We ran r²SCAN+rVV10 on Rb4SnSbI3 (space group P3m1) and found that its D_calc is 4.07 g/cm³, its decomposition energy (negative if stable) is 43 meV per atom and its energy of cohesion is 2.79 eV per atom.
When Os2IrAl5 (space group P4/mmm) (NSP calculation) is calculated with DFT (r2SCAN), the D_calc is 10.64 g/cm³, the energy of cohesion is 5.82 eV per atom and the density of states at the Fermi level is 0.31 per eV per atom.
When Na4GeO4 (space group P-42_1c) is calculated with DFT (r2SCAN), the D_calc is 3.30 g/cm³, the decomposition energy (negative if stable) is 42 meV per atom and the energy of cohesion is 4.00 eV per atom.
We ran DFT (r2SCAN) on V2O5 (space group C2/m) and found that its D_calc is 3.23 g/cm³, its decomposition energy (negative if stable) is 60 meV per atom and its energy of cohesion is 5.78 eV per atom. As measured, V2O5 (Pmmn) has a density of 3.357 g/cm³ and a cohesive energy of 5.56 eV per atom.
We ran r²SCAN+rVV10 on Tl3SrBr5 (space group P2_12_12_1) and found that its D_calc is 6.23 g/cm³, its decomposition energy (negative if stable) is 7 meV per atom and its energy of cohesion is 3.27 eV per atom.
When half-Heusler LiMgSb (space group F-43m) is calculated with DFT (r2SCAN), the D_calc is 3.52 g/cm³, the decomposition energy (negative if stable) is 215 meV per atom and the energy of cohesion is 2.43 eV per atom.
We ran r²SCAN+rVV10 on K2Pt3Se4 (space group Fmmm) and found that its D_calc is 7.13 g/cm³, its decomposition energy (negative if stable) is 40 meV per atom and its energy of cohesion is 4.18 eV per atom.
We ran r²SCAN+U on Cs2ZnGeO4 (space group I-4) and found that its D_calc is 5.40 g/cm³.
We ran r²SCAN+rVV10 on Pd3BrCl5 (space group Cm) and found that its D_calc is 4.53 g/cm³, its decomposition energy (negative if stable) is 41 meV per atom and its energy of cohesion is 2.99 eV per atom.
When Li2C2O4 (space group P2_1/c) is calculated with DFT (r2SCAN), the D_calc is 2.20 g/cm³, the decomposition energy (negative if stable) is 59 meV per atom and the energy of cohesion is 5.43 eV per atom.
When ZrMoGe (space group I4/mmm) is calculated with DFT (r2SCAN), the D_calc is 8.11 g/cm³, the decomposition energy (negative if stable) is 36 meV per atom, the energy of cohesion is 5.68 eV per atom and the density of states at the Fermi level is 0.55 per eV per atom.
We ran r²SCAN+rVV10 on Cs2AuNb2Cl5 (space group I4/mmm) and found that its D_calc is 5.18 g/cm³, its decomposition energy (negative if stable) is 390 meV per atom, its energy of cohesion is 3.84 eV per atom and its density of states at the Fermi level is 0.31 per eV per atom.